Calculated properties

Pt3PdTe7Se (P1) was studied in r2SCAN, where its energy of mixing from PdPt3Se8 and PdPt3Te8 in the R-3 structure equals 3.618 meV/atom, its Poisson's ratio (Hill average) equals 0.356, its longitudinal speed of sound in a polycrystal equals 3.757 km/s, its transverse speed of sound in a polycrystal equals 1.775 km/s and its elastic Debye temperature equals 206.4 K.